Computed values

Crystal & Space group & System & Functional & Remark & Electronic DOS in a window of about ±0.2 eV centered on the Fermi energy [states/eV per atom] \\
\hline
MgZrPd2 & Cmmm & +4.5% biaxial strain in the (100) plane & DFT (LDA) & - & 0.752 \\
trigonal Au$_{7}$Ni$_{2}$ & P$\bar{3}$1m, No. 162 & - & DFT-PBEsol & - & 0.611 \\
Ag2Au2Sn & P3m1 & - & MS0 & doubtful & 0.339 \\
tetragonal Y$_{2}$TaNbSn$_{2}$ & P$\bar{4}$m2, No. 115 & - & HSE03 & - & 0.865 \\